Simulation summary

AlCo2Si [Fm-3m, no. 225] by DFT-r2SCAN -> calculated band gap 0.00 eV
TiPbSbO6 [P-31c, no. 163] by DFT-r2SCAN -> calculated band gap 0.00 eV
CrP5O15 [Pc] by DFT-HSE06 -> calculated band gap 1.62 eV
VCaAsO6 [P-31c, no. 163] by DFT-HSE06 -> calculated band gap 3.11 eV
Bi2Ba5AsO [Cmc21, no. 36] by DFT-HSE06 -> calculated band gap 0.00 eV
Pr2CeLaN4 [P2/m, no. 10] by DFT-HSE06 (remark: 4f levels left out) -> calculated band gap 0.00 eV
C12H17FN2O3 [P-1] by r2SCAN+rVV10 -> calculated band gap 3.17 eV
LiTlHg2S4 [I-42m] by DFT-HSE06 -> calculated band gap 1.33 eV
Ag2SrSe2 [P-3m1, no. 164] by r2SCAN+rVV10 -> calculated band gap 0.98 eV
Rh3Tl2RbF12 [R-3m, no. 166] by DFT-HSE06 -> calculated band gap 3.24 eV
NaAgCu2F8 [I-4] by DFT-HSE06 -> calculated band gap 1.16 eV
Cu2PtPd [Cmmm, no. 65] by DFT-r2SCAN -> calculated band gap 0.00 eV